When CrReNi8 (No. 83) is calculated with MACE-MPA-0 (machine-learned potential), the shear modulus (VRH average) is 110.2 GPa, the VRH Young's modulus is 283.8 GPa, the single-crystal elastic constant C11 is 343.9 GPa, the single-crystal elastic constant C12 is 147.2 GPa, the single-crystal elastic constant C13 is 176.3 GPa and the single-crystal elastic constant C33 is 315.2 GPa.